[r2SCAN] tetragonal MnPt₇ in #139 (remark: doubtful: it includes the strain energy of another functional's geometry): enthalpy of formation = -0.27 eV atom⁻¹
[PBEsol] fergusonite dysprosium orthoniobate: mean atomic volume = 12.1 Å³/atom
[r2SCAN] monoclinic La₄NiPt₃Sn₂ in #8, +2% biaxial strain in the (010) plane: longest center-to-vertex distance in the Sn coordination polyhedron = 3.019 Å, strain perpendicular to the (010) plane = -2.504 %
[PBEsol] fct CoPt (remark: without LO-TO splitting): highest optical phonon frequency at Γ = 224 cm^-1
[WC] trigonal InAl₂ in #164, -2% biaxial strain in the (0001) plane (remark: without LO-TO splitting): highest optical phonon frequency at Γ = 256 cm^-1
[HSE06+D3] rhombohedral GeNH₆F in #160: computed band gap = 6.48 eV
[MS1] TaIrSi in Pnma: enthalpy of formation = -0.75 eV atom⁻¹
[r2SCAN+D3(BJ)] Mo3ReS6Te2 in Imm2, +1.5% biaxial strain in the (010) plane: longest center-to-vertex distance in the Re coordination polyhedron = 2.409 Å, strain perpendicular to the (010) plane = -0.898 %
[BEEF-vdW] orthorhombic BaAgNiAl₅ in #44: enthalpy of formation = -0.28 eV atom⁻¹
[TPSS] tetragonal TaNbS₈ in #89 (remark: doubtful: it includes the strain energy of another functional's geometry): enthalpy of formation = -0.55 eV atom⁻¹
[PBEsol] tetragonal RhCo₃Ag₃Pt in #115: density ρ = 11.98 g/cc, mean nearest-neighbour distance = 2.647 Å, length of lattice vector a = 3.815 Å, c-axis length = 7.605 Å, ⟨dNN⟩ (Pt site, 12-fold coordination) = 2.660 Å
[vdW-DF3-opt2] tetragonal In₂PAs in #123: mean atomic volume = 22.1 Å³/atom
[BEEF-vdW] tetragonal Ru₂Co₅Ni in #139: magnetization M = 1.36 μB per atom
[GFN1-xTB (tight binding)] monoclinic HfTi₃Se₈ in #12 (remark: doubtful: it relaxed to a cell whose proportions differ from the given one's by over 8%): bulk modulus B0 = 69 GPa
[HSE06] monoclinic Ag₄Au₅Zn in #10: electronic DOS in a window of about ±0.2 eV centered on the Fermi energy = 0.232 states/eV per atom
[PBEsol] tetragonal YFeIn₅ in #123: bulk modulus B0 = 71 GPa
[r2SCAN] MoFe2B4 in Immm, +2% biaxial strain in the (001) plane, other dimensions held: magnetization M = 0.41 μB per atom
[PBEsol] SrPtZn4 in P-6m2: mean atomic volume = 17.9 Å³/atom
[PBEsol] rhombohedral LiTaSe₃ in #161: bulk modulus B0 = 52 GPa
[mBJ] orthorhombic copper(II) molybdate (CuMoO₄) in #63, +2.4% uniaxial strain along [100]: computed band gap = 2.19 eV
[LDA (VWN)] cubic ScAu₄Sn in #216: electronic DOS in a window of about ±0.2 eV centered on the Fermi energy = 0.488 states/eV per atom
[PBEsol] orthorhombic TiTa₂Mo in #71: isotropic aggregate VS = 2.399 km s⁻¹, ΘD (elastic) = 313.6 K
[MS0] orthorhombic sodium potassium niobate (KNaNb₂O₆) in #38: enthalpy of formation = -2.71 eV atom⁻¹
[r2SCAN] orthorhombic NbHf₂TaSi₄ in #47: electronic DOS in a window of about ±0.2 eV centered on the Fermi energy = 0.419 states/eV per atom